DFT results

Calculations on cubic Mg6Si2N (Fm-3m) with r²SCAN yield a V/N of 17 A^3/atom.
With r²SCAN, we obtain for YbPdSn (Pnma) a mean Bader atomic volume of ytterbium of 16.9 Å3, a mean Bader atomic volume of palladium of 24.3 Å3 and a mean Bader atomic volume of tin of 24.9 Å3.
Calculations on the 193Ir Mössbauer spectrum of Y3IrC4 (Immm) with r²SCAN yield an Ir isomer shift δ (vs. Ir metal) of 0.35 mm/s.
Calculations on CsKPH (P3m1) with HSE yield a theoretical band gap of 2.0 eV.
Calculations on NaScCl4 (Pbcn) with r2SCAN+rVV10 yield a shear elastic modulus of 11.3 GPa, an elastic modulus of 29.3 GPa, a Poisson's ratio (μ) of 0.30, a density ρ of 2.35 g/cc, a bulk modulus (K) of 23.0 GPa and a universal anisotropy index (5G_V/GR + KV/KR − 6) of 0.41.
With r2SCAN+U+rVV10, we obtain for monoclinic NiSbO2I (P21/m) an in-plane electron effective mass of 14 m_e, an electron effective mass mn* (density of states) of 8.1 m_e, a Nc at 300 K of 5.8e+20 per cm³, a gap to the next-higher conduction band in the same spin channel of 0.02 eV, an effective mass of holes of 1.1 m_e and an intralayer hole effective mass of 0.72 m_e.
With r²SCAN, we obtain for FrRbSeO3 (P-3m1) a mean atoms-in-molecules (AIM) charge on Fr of 0.87 e, a mean atoms-in-molecules (AIM) charge on Rb of 0.88 e, a mean atoms-in-molecules (AIM) charge on Se of 1.92 e and a mean atoms-in-molecules (AIM) charge on O of -1.22 e.
Calculations on orthorhombic CaYCuS3 (Pnma) with r²SCAN yield a 4d-projected electron count per Y site in the occupied bands of 1.9, a 3d-projected electron count per Cu site in the occupied bands of 9.7, an occupied Cu 3d band center relative to the valence band maximum of -2.15 eV, a 3p-projected electron count per S site in the occupied bands of 5.0 and an occupied S 3p band center relative to the valence band maximum of -3.19 eV.
With r²SCAN, we obtain for monoclinic YMg11Pt (C2/m) a DOS at EF of 0.49 per eV per atom.
With r2SCAN+U, we obtain for tetragonal Mg30CoHfO32 (P4/mmm) a Co magnetic moment of 1.84 μ_B and a Hf magnetic moment of 0.32 μ_B.
Calculations on Ta4Co2C (Fd-3m) with r²SCAN yield a density of states at the Fermi level with spin-orbit coupling of 0.60 per eV per atom and a cohesion energy calculated with SO coupling of 7.11 eV/atom.
Calculations on MoCrCoIr (Pmmm) with r²SCAN yield a DOS at EF of 0.81 per eV per atom.